Q: What does LAK on r2SCAN geometries give for an O atom (neighbours Ga at 1.80 Å (which has 4 O), Zn at 1.94 Å (4 O), In at 2.22 Å (6 O); 2.55 Å from the defect) at an O vacancy holding two H (charge +1; as two H on metals; the missing O was bonded to 2 In, 1 Ga and 1 Zn; nearest metals Ga at 1.7 Å, Zn at 2.0 Å, In at 2.6 Å, In at 2.9 Å and Ga at 3.1 Å) in a-InGaZnO₄ at a low density of 5.53 g/cm³ (remark: a learned potential made the glass; the structure isn't a minimum in HSE06; this form is never the stable one in HSE06)?
A: The site-projected s spin magnetisation (PAW sphere) is 0.003 electrons and the p-orbital spin population in the atom's PAW sphere is 0.041 electrons.